Formula & Space group & Case & Method & Remark & Result \\
\hline
amorphous In-Zn-O with In:Zn = 1:2 & - & O atom (neighbours Zn at 2.00 Å (which has 4 O), Zn at 2.01 Å (4 O), Zn at 2.06 Å (4 O), In at 2.06 Å (4 O); 2.26 Å from the defect) at an O vacancy (charge +2; the missing O was bonded to 2 In and 2 Zn; nearest metals Zn at 2.2 Å, In at 2.5 Å, In at 2.6 Å, Zn at 2.7 Å and Zn at 3.1 Å) & HSE06 on r2SCAN geometries & such values missed their lab check; a learned potential made the glass; the sign means little, as η is near 1 & ¹⁷O quadrupolar coupling constant C_Q -1.83 MHz; electric-field-gradient (EFG) asymmetry η 0.77 \\
adsorbate-free RuAl(110) & - & ordered monolayer of the alkyne C20H38 (R-C≡CH → RCC* + ½ H2, R = octadecyl), 3.19 molecules/nm², 2 per cell & rev-vdW-DF2 & this kind of calculation missed its lab check; r2SCAN+rVV10's magnetism here may be an artefact; such tilts were far too large & mean tilt angle θ of the tails relative to the surface normal 58.5 ° \\
Al$_{3}$Hf & No. 139 & unsupported (101) film with a thickness of 0.81 nm, made, D0₂₂ structure, 9 atomic layers, Al-terminated on both faces with the cut 0.90 Å above the next Al layer, 300 K, current along [1$\bar{1}$$\bar{1}$] & DFT (r2SCAN) & not checked against measurements; partly reconstructed from the ideal cut & ballistic Landauer conductance per unit width at μ − E$_{F}$ = -0.2 eV 4.40 G₀/nm; ballistic Landauer conductance per unit width at μ − E$_{F}$ = -0.1 eV 3.51 G₀/nm; ballistic Landauer conductance per unit width at μ − E$_{F}$ = +0.1 eV 3.21 G₀/nm; ballistic Landauer conductance per unit width at μ − E$_{F}$ = +0.2 eV 3.25 G₀/nm \\
Al$_{2}$O$_{3}$-on-In$_{0.5}$Ga$_{0.5}$As heterostructure with (110) substrate orientation & - & Al atom (bonded to 4 O at 1.79 to 1.89 Å and 1 F at 1.83 Å; bonded to the added F; 1.4 Å into the amorphous Al2O3 from the interface) at a Ga dangling bond (backed by three As) with added F (charge 0; 0.6 Å into the In0.5Ga0.5As from the interface) in a stack & HSE06 ΔSCF & atoms' shifts narrowly missed their lab check; one small model of the interface; the alloy is an ordered stand-in; the frozen core made Al's shifts 12% off in test molecules & defect-induced shift in the Al 2p binding energy of the same atom -0.07 eV \\
reaction Al(C2H5)3* → Al(C2H5)2* + C2H5* on Al-terminated γ-TiAl(110) precovered with 17.5 Al per nm² & - & supercell area of 1.37 nm² & harmonic transition-state theory on rev-vdW-DF2 & this method missed its lab check on clean surfaces' barriers; no saddle was found on the path; may be too fast, as any rise to the separated fragments isn't counted & log10(k$_{f}$/s⁻¹) at 200 °C 11.9; log10(k$_{f}$/s⁻¹) at 300 °C 12.1; log10(k$_{f}$/s⁻¹) at 400 °C 12.3; log10 of the reactive sticking probability at 300 °C 0.0 \\
the aqueous cleavage of the Si-Si bond of SiH(SiH3)2-SiH3 (a cluster model of silicon) by OH⁻ & - & 1 further explicit water, etchant at 1 mol/L, associative path & ωB97M-V/C-PCM//B3LYP-D4 & this method missed its lab check; with so few waters the separated reactants lie too high, so the etchant seems too reactive & relative free energy of the product complex (PC) at 25 °C, with the sum of the isolated reactants set to zero -81.1 kJ/mol \\
amorphous Hf2Si2O5N2 & - & one Ar atom, at one cell's lowest site, centred 3.1 Å from the nearest atom of the undisturbed glass, closest contact Ar to O 3.12 Å & rev-vdW-DF2 on r2SCAN+rVV10 geometries & not checked against measurements; a learned potential made the glass & binding energy of the dissolved species in the host (free gas as zero, negative if bound) -0.27 eV \\
Si-O bond breaking by H$_{2}$F$_{3}$⁻ (aqueous, SiO_xN_y cluster model Si(NH$_{2}$)$_{3}$-OSiH$_{3}$) & - & 3 extra explicit H2O, [etchant] = 1 M, associative pathway & r2SCAN-D4/SMD//B3LYP-D4 & this method missed its lab check; probably overstates the barrier, as another protonated group would leave first & Gibbs free energy barrier at 25 °C (largest rise from the reactants or any preceding minimum, including off-path minima) 86.0 kJ/mol; log10 of the reaction rate per bond in 1/s from the Eyring equation at 25 °C with 1 M etchant -2.3 \\
Si$_{2}$Ti & No. 63 & Fe substituting for Si, most stable of the symmetry-inequivalent sites & DFT (r2SCAN) & - & QTAIM atomic charge q(Fe) -0.11 e; μ(Fe) 2.61 μB; Ω$_{rel}$ 1.2 Å³; d$_{min}$(Fe-Si) 2.45 angstrom; d$_{min}$(Fe-Ti) 2.60 angstrom \\
gas-phase ion-pair formation e⁻ + VH(OEt)3 → VH(OEt)2⁻ + OEt⁺ (rearranged) + e⁻ & - & - & r2SCAN-D4//ωB97X-D3(BJ) & not checked against measurements & thermochemical onset at 0 K 9.31 eV \\
gaseous Al(MeCp)Me & - & name: methyl(methylcyclopentadienyl)aluminium & G0W0@ωB97X-D3(BJ)//ωB97X-D3(BJ) & not checked against measurements & binding energy of occupied level 1, counted from the highest, with levels of like energy grouped 6.3 eV; binding energy of occupied level 2, counted from the highest, with levels of like energy grouped 8.7 eV; binding energy of occupied level 3, counted from the highest, with levels of like energy grouped 9.1 eV; binding energy of occupied level 4, counted from the highest, with levels of like energy grouped 9.3 eV; binding energy of occupied level 5, counted from the highest, with levels of like energy grouped 10.4 eV; binding energy of occupied level 6, counted from the highest, with levels of like energy grouped 11.1 eV \\
F/a-SiO$_{2}$ at 4.1 F atoms nm⁻² & - & N atom (in C8H24MoN4; bonded to 2 C and Mo, and to Si of the surface) of reacted Mo(NMe2)4 (inserted into a surface Si-O bond), adsorbate coverage of 0.69 per nm² & r2SCAN on r2SCAN+rVV10 geometries & one small patch, and a learned potential made the glass; the surface is metastable, as it has a lower form; other products may be lower & net Bader charge of the nitrogen atom in the ground state -1.54 e; final-state Bader charge of N, including the core-hole charge -1.34 e; increase in the adsorbate's Bader electron population with the core hole (an overestimate of the charge transfer) 0.15 \\
4H-SiC:N (P63mc, 0.781% of Si sites, [N] = 3.8×10²⁰ cm⁻³) & - & neutral dopant in a periodic supercell, quasi-cubic site with 4 C neighbors, undoped r2SCAN lattice parameters, C$_{s}$ site symmetry, without SOC & LAK on r2SCAN geometries & not checked against measurements; another form is close in energy, and other methods may prefer it & calculated mean in-gap impurity-band position ⟨E$_{IB}$⟩ − E$_{VBM}$ (majority spin) 1.06 eV; calculated lower edge of the majority-spin in-gap impurity band relative to the VBM 0.94 eV; calculated top of the spin-up (majority) in-gap impurity band, referenced to the valence band top 1.12 eV; occupied fraction of the impurity-derived majority-spin gap states 100 %; weight of the majority-spin in-gap impurity states on the N site 35 %; projection of the spin-up (majority) in-gap impurity band onto the atoms adjacent to N 33 % \\
monoclinic HfO$_{2}$ & - & Mg–N defect pair (Mg$_\text{Hf}$–N$_\text{O}$), charge 0, spin 1/2, on the O site with 3 Hf at a mean 2.08 Å, about C1 symmetry, nucleus: O with 3 Hf at 2.14 to 2.18 Å and 1 Mg at 2.29 Å, 2.67 Å from the atom with the most spin & DD-PBE0 on HSE06 geometries & the sign means little, as η is near 1 & nuclear quadrupole coupling constant of ¹⁷O -0.94 MHz \\
amorphous In-Ga-Zn oxide (In:Ga:Zn = 1:3:6) & - & In atom (bonded to 4 O; 3.65 Å from the defect) at an O vacancy with one H 4.0 Å away (charge -1; as H on metal; the missing O was bonded to 2 Ga and 2 Zn; the metals nearest to the vacant site are Ga at 1.3 Å, Zn at 1.8 Å, Zn at 2.0 Å, Zn at 3.1 Å and Ga at 3.6 Å) & DFT (r2SCAN) & not checked against measurements; a learned potential made the glass; metals trap two of the electrons, and in HSE06 such forms are almost never as stable as charge +1; includes a lasting rearrangement of the glass; without the cell's charged background, about 0.2 eV higher per unit of positive charge; with the core hole its sign may differ & initial-state In 1s binding energy relative to the average for indium in the defect-free film 0.44 eV; In 1s binding energy shift in the initial-state approximation, relative to the same atom without the defect -0.01 eV \\
Pt$_{2}$Si & No. 139 & - & PBEsol on rescaled r2SCAN geometries & not checked against measurements & bulk ballistic conductance per unit area along [010] at 300 K 0.500 ×10¹⁵ S/m² \\